Q: What does DFT-HSE06 give for the Mo-on-S substitutional defect in suspended monolayer 2H-MoS₂ subjected to 2% equibiaxial tension (remark: not checked against measurements)?
A: The energy of formation of the charge-neutral defect, using elemental bcc Mo and α-phase S as references is 5.10 eV, the formation energy of the neutral defect under Mo-rich conditions is 3.66 eV and the formation energy of the neutral defect under S-rich conditions is 7.99 eV.

Q: What does rev-vdW-DF2 give for Cd substitutional at the W site of freestanding single-layer 2H-WSe₂ (remark: a lower bound, as the guest's own compounds aren't counted; not checked against measurements)?
A: The E^f[D^0] at the W-rich limit, with hcp Cd as the Cd reservoir is 4.56 eV and the E^f[D^0] at the Se-rich limit, with hcp Cd as the Cd reservoir is 3.08 eV.

Task: estimate the rev-vdW-DF2 result for cesium adatom on a free-standing trigonal-prismatic (2H) WS₂ monolayer (remark: depends on the cell's size; not checked against measurements).
Answer: neutral defect formation energy referenced to bcc Cs -0.88 eV

Task: estimate the rev-vdW-DF2 result for substitutional Re on the Mo site next to Te vacancy in freestanding 2H-MoTe₂ monolayer (remark: a lower bound, as the guest's own compounds aren't counted; not checked against measurements).
Answer: E^f[D^0] at the Mo-rich limit, with hcp Re as the Re reservoir 3.22 eV and E^f[D^0] at the Te-rich limit, with hcp Re as the Re reservoir 2.95 eV

Task: estimate the rev-vdW-DF2 result for free-standing InSe monolayer with As at the In site (remark: its spin or shape changed in this method; not checked against measurements).
Answer: neutral-defect formation energy with μ_As and μ_In from solid As and solid In 1.82 eV

Q: What does rev-vdW-DF2 give for In on Sn's site in free-standing monolayer 1T-SnSe2 (remark: a carrier spreads over the cell; not checked against measurements)?
A: The charge-neutral formation energy, solid In and α-Sn references is 0.47 eV.

Q: What does DFT-HSE06 give for B on N's site beside a vacancy of N in free-standing monolayer h-BN (remark: depends on the cell's size; not checked against measurements)?
A: The formation energy when neutral (from α-B and N2 gas) is 13.06 eV, the formation energy of the neutral defect under B-rich conditions is 7.72 eV and the formation energy of the neutral defect under N-rich conditions is 15.73 eV.

Task: estimate the rev-vdW-DF2 result for Ru substitutional at the Hf site of freestanding single-layer 1T-HfS₂ (remark: not checked against measurements).
Answer: formation energy when neutral (from hcp Ru and hcp Hf) 5.02 eV